Calculated properties

Task: estimate the HSE result for H_ad–Sn_W complex, free-standing 2H-phase WSe2 single layer (remark: the same atoms are lower as another defect; such sites, shapes and spins missed their lab check).
Answer: separation between the Sn atom and its closest neighbour, Se, for q = -1 2.57 Å, net atomic charge of Sn from Bader analysis, charge state -1 1.22 e, separation between the H atom and its closest neighbour, Se, for q = -1 1.48 Å, Δz of H above the outermost atomic plane (q = -1) 1.17 Å and net atomic charge of H from Bader analysis, charge state -1 -0.09 e